First-principles data

HSE06+BSE gives rhombohedral Sc2Bi2SrO7 in #155 a binding energy of the lowest zero-momentum exciton of 0.821 eV, a lowest bright exciton energy of 3.952 eV and a 589 nm refractive index with excitonic contributions included of 2.093. HSE06+BSE gives tetragonal Ti2SrCa2O7 in #139 a binding energy of the lowest zero-momentum exciton of 0.463 eV, a lowest bright exciton energy of 3.289 eV and a 589 nm refractive index with excitonic contributions included of 2.308. HSE06+BSE predicts that B7AlN8 in P3m1 has a binding energy of the lowest zero-momentum exciton of 0.943 eV, a lowest bright exciton energy of 5.024 eV and a 589 nm refractive index with excitonic contributions included of 2.111. HSE06+BSE predicts that triclinic zinc orthovanadate in #2 has a binding energy of the lowest zero-momentum exciton of 1.204 eV, a lowest bright exciton energy of 3.295 eV and a 589 nm refractive index with excitonic contributions included of 2.086. HSE06+BSE gives cubic TaScBa2O6 in #225 (same cell size and shape as Ba2FeTaO6) a binding energy of the lowest zero-momentum exciton of 0.583 eV and a 589 nm refractive index with excitonic contributions included of 2.201. HSE06+BSE gives α-beryllia ((11-20) biaxial strain, ε = -1.5%) a binding energy of the lowest zero-momentum exciton of 0.667 eV, a lowest bright exciton energy of 9.073 eV and a 589 nm refractive index with excitonic contributions included of 1.789. When unstrained BeO (hexagonal, P63mc) is measured, the refractive index is 1.72 (at 589 nm). When unstrained BeO (wurtzite, P63mc) is measured, the exciton binding energy is 175 meV, or 0.175 eV. HSE06+BSE gives tetragonal Rb2AsOF5 in #107 a binding energy of the lowest zero-momentum exciton of 2.926 eV and a lowest bright exciton energy of 2.550 eV. HSE06+BSE gives rhombohedral magnesium cyanamide in #166 a binding energy of the lowest zero-momentum exciton of 1.522 eV and a 589 nm refractive index with excitonic contributions included of 1.926. HSE06+BSE gives K3LuBr6 in C2/m (on the lattice of K3LaBr6) (remark: doubtful) a binding energy of the lowest zero-momentum exciton of 1.287 eV, a lowest bright exciton energy of 4.377 eV and a 589 nm refractive index with excitonic contributions included of 1.857. HSE06+BSE predicts that tetragonal sodium zinc arsenate in #82 has a binding energy of the lowest zero-momentum exciton of 0.741 eV, a lowest bright exciton energy of 4.506 eV and a 589 nm refractive index with excitonic contributions included of 1.778. HSE06+BSE gives r-boron nitride ((0001) biaxial strain, ε = +1.5%) a binding energy of the lowest zero-momentum exciton of 0.823 eV, a lowest bright exciton energy of 5.089 eV and a 589 nm refractive index with excitonic contributions included of 2.224. In experiments on unstrained BN (hexagonal, P63/mmc), the exciton binding energy is 130 meV. In experiments on unstrained BN (phase not stated), the refractive index is 2.1 (long-wavelength electronic limit). HSE06+BSE predicts that monoclinic NbTaBaO6 in #8 has a binding energy of the lowest zero-momentum exciton of 1.132 eV, a lowest bright exciton energy of 4.409 eV and a 589 nm refractive index with excitonic contributions included of 2.073.